Computed values

- H interstitial near SiO₂ on polar-face 4H-SiC, 0.6 Å into the amorphous SiO2 from interface 1, the Si face, (0001), of 4H-SiC against SiO2, bonded to 1 Si at charge +1, bonded to 1 Si at charge -1: HISS (remark: one site in one model; shallow levels aren't counted) q(E_F = E_VBM), 4H-SiC 1 e, stable charge state at the CBM of 4H-SiC -1 e